First-principles data

[ωB97M-V/SMD//B3LYP-D4 with no outer waters] [Zn(NO2)(H2O)4]+ in water, distorted octahedral, singlet, ligand bound by 2 O; ligand, in any protonation state: nitrite: lowest Wiberg bond order from Zn to the ligand's O = 0.12, highest Wiberg bond order from Zn to the ligand's O = 0.14, lowest Zn–OH2 Wiberg bond index = 0.10, highest Wiberg bond index (WBI) between Zn and a coordinated water molecule = 0.11